First-principles data

orthorhombic TaIr<sub>2</sub> (Pnma, No. 62), Ti<sub>Ta</sub> center, 1 out of 8 / OFR2 / N(E) within ~0.4 eV of E<sub>F</sub> 0.565 states/eV per atom
cubic perovskite BaNbO<sub>3</sub> (Pm-3m, No. 221), Zn<sub>Nb</sub> center, 1 out of 8 / r2SCAN-L (remark: doubtful) / N(E) within ~0.4 eV of E<sub>F</sub> 0.293 states/eV per atom
orthorhombic V<sub>5</sub>Cr (Cmmm, No. 65), neutral vanadium on the chromium site, 24-atom host supercell / DFT-HSE06 / N(E) within ~0.4 eV of E<sub>F</sub> 1.036 states/eV per atom
tetragonal Au<sub>4</sub>In<sub>3</sub>Sb (I4/mmm, No. 139), Vac<sub>Au</sub><sup>×</sup> center (next to 4 In and 2 Sb), 32-atom host supercell / DFT-PBEsol (remark: doubtful) / N(E) within ~0.4 eV of E<sub>F</sub> 0.359 states/eV per atom
tetragonal Ba<sub>2</sub>AuAg<sub>3</sub>Sn<sub>4</sub> (P-4m2, No. 115), In<sub>Au</sub> center, 1 out of 4 / DFT-HSE06 / N(E) within ~0.4 eV of E<sub>F</sub> 0.394 states/eV per atom
rhombohedral CaPtAl<sub>2</sub> (R3m, No. 160) / DFT-HSE06 / N(E) within ~0.4 eV of E<sub>F</sub> 0.325 states/eV per atom
tetragonal Ba<sub>2</sub>Pd<sub>4</sub>ZnAs<sub>3</sub> (P-4m2, No. 115), Zn<sub>As</sub><sup>×</sup> center (5-fold site), 30-atom host supercell / DFT-PBEsol / N(E) within ~0.4 eV of E<sub>F</sub> 0.449 states/eV per atom
orthorhombic Ba<sub>2</sub>Cu<sub>3</sub>O<sub>5</sub> (Cmmm, No. 65) / r2SCAN-L / N(E) within ~0.4 eV of E<sub>F</sub> 0.280 states/eV per atom
tetragonal Ca<sub>2</sub>NiAuN (P4/mmm, No. 123), Au<sub>Ni</sub><sup>×</sup> center, 30-atom host supercell / DFT-PBEsol / N(E) within ~0.4 eV of E<sub>F</sub> 0.481 states/eV per atom
La2Ir4CuP3 (P-4m2) / r2SCAN+D3(BJ)-ATM / N(E) within ~0.4 eV of E<sub>F</sub> 0.379 states/eV per atom
triclinic Zn<sub>2</sub>Ga<sub>2</sub>Al<sub>3</sub> (P-1, No. 2), Vac<sub>Al</sub><sup>×</sup> center (next to 6 Al, 3 Ga and 3 Zn), 28-atom host supercell / DFT-r2SCAN / N(E) within ~0.4 eV of E<sub>F</sub> 0.352 states/eV per atom
trigonal AgAl (P3m1, No. 156), Zn<sub>Al</sub> center (site 1 of 3), 16.7% Zn-doped / DFT-PBEsol / N(E) within ~0.4 eV of E<sub>F</sub> 0.313 states/eV per atom
monoclinic Co<sub>7</sub>Ni<sub>2</sub>AgCu<sub>2</sub> (Cm, No. 8), Ag<sub>Ni</sub><sup>×</sup> center (next to 1 Ag, 7 Co, 3 Cu and 1 Ni), 36-atom host supercell / DFT-PBEsol / N(E) within ~0.4 eV of E<sub>F</sub> 1.155 states/eV per atom / electron spin polarization in an energy window around E<sub>F</sub> -69.61 % / net spin magnetisation per cell 37.22 μB / maximum atom-resolved spin moment 1.691 μB
tetragonal HfTiIr<sub>2</sub>Co<sub>2</sub>Zn<sub>2</sub> (P-4m2, No. 115) / r2SCAN+SOC (remark: doubtful: the average over energy may be far from the value at the Fermi level itself, and can even change the other way) / N(E) within ~0.4 eV of E<sub>F</sub> 0.317 states/eV per atom
monoclinic Cu<sub>5</sub>Ge (C2/m, No. 12) / BEEF-vdW / N(E) within ~0.4 eV of E<sub>F</sub> 0.298 states/eV per atom
tetragonal Ti<sub>3</sub>Pd<sub>5</sub> (P4/mmm, No. 123), Ni<sub>Ti</sub> center (next to 9 Pd and 5 Ti), 1 out of 12 / r2SCAN+rVV10 / N(E) within ~0.4 eV of E<sub>F</sub> 0.630 states/eV per atom
cubic CaIn<sub>5</sub>O<sub>8</sub> (F-43m, No. 216), Zn<sub>In</sub> center (4-fold site), 1 out of 20 / DFT-PBEsol (remark: doubtful: the k-mesh, or the interpolation on it, may be too coarse) / N(E) within ~0.4 eV of E<sub>F</sub> 0.081 states/eV per atom
V5S4 (I4/m), Pd substituting for V (7-fold site), 1 in 15 / BEEF-vdW (remark: doubtful: the average over energy may be far from the value at the Fermi level itself, and can even change the other way) / N(E) within ~0.4 eV of E<sub>F</sub> 0.637 states/eV per atom
δ-Al<sub>3</sub>Ni<sub>2</sub>, Si<sub>Ni</sub> center, 1 out of 18 / DFT-r2SCAN / N(E) within ~0.4 eV of E<sub>F</sub> 0.221 states/eV per atom
tetragonal NbCo<sub>3</sub>Al<sub>2</sub> (P4/mmm, No. 123), Cd<sub>Al</sub> center, 1 out of 8 / OFR2 / N(E) within ~0.4 eV of E<sub>F</sub> 0.678 states/eV per atom
tetragonal Ti<sub>2</sub>Ge (I4/mcm, No. 140), Al<sub>Ge</sub> center, 1 out of 8 / r2SCAN+SOC / N(E) within ~0.4 eV of E<sub>F</sub> 0.638 states/eV per atom
NaCl-type GaTe, Al<sub>Ga</sub> center, 1 out of 27 / DFT-HSE06 (remark: doubtful) / N(E) within ~0.4 eV of E<sub>F</sub> 0.406 states/eV per atom
tetragonal Nb<sub>4</sub>O<sub>5</sub> (P4<sub>2</sub>/nmc, No. 137), Ru<sub>Nb</sub> center, 1 out of 16 / DFT-PBEsol / N(E) within ~0.4 eV of E<sub>F</sub> 0.308 states/eV per atom
Ag2Zn7 (P-31m) / DFT-PBEsol / N(E) within ~0.4 eV of E<sub>F</sub> 0.288 states/eV per atom
rhombohedral CaScS<sub>2</sub> (R-3m, No. 166) / DFT-r2SCAN / N(E) within ~0.4 eV of E<sub>F</sub> 0.416 states/eV per atom
Zr2RuZn (P4/mmm) / DFT-HSE06 / N(E) within ~0.4 eV of E<sub>F</sub> 0.307 states/eV per atom
Mn8InCo15Si8 (F-43m) / mBEEF / N(E) within ~0.4 eV of E<sub>F</sub> 0.271 states/eV per atom / electron spin polarization in an energy window around E<sub>F</sub> 59.63 % / maximum atom-resolved spin moment 3.400 μB
η-Fe<sub>5</sub>Si<sub>3</sub>, Be<sub>Si</sub> center, 1 out of 12 / DFT-PBEsol / N(E) within ~0.4 eV of E<sub>F</sub> 0.916 states/eV per atom / electron spin polarization in an energy window around E<sub>F</sub> -31.52 % / net spin magnetisation per cell 29.65 μB / maximum atom-resolved spin moment 2.204 μB
tetragonal CeSi<sub>2</sub> (I4<sub>1</sub>/amd, No. 141) / DFT-r2SCAN / N(E) within ~0.4 eV of E<sub>F</sub> 1.929 states/eV per atom
orthorhombic Sr<sub>2</sub>Rh<sub>5</sub>Ge<sub>4</sub> (Fmmm, No. 69), Vac<sub>Rh</sub><sup>×</sup> center (site 3 of 3), 33-atom host supercell / DFT-HSE06 / N(E) within ~0.4 eV of E<sub>F</sub> 0.297 states/eV per atom
Rh2PtNi (P4/mmm), Li substituting for Ni, 1 in 8 / DFT-r2SCAN / N(E) within ~0.4 eV of E<sub>F</sub> 1.118 states/eV per atom / electron spin polarization in an energy window around E<sub>F</sub> -32.89 % / net spin magnetisation per cell 15.99 μB / maximum atom-resolved spin moment 1.050 μB
tetragonal Sc<sub>9</sub>HfAl<sub>2</sub> (P4/mmm, No. 123) / MVS / N(E) within ~0.4 eV of E<sub>F</sub> 1.163 states/eV per atom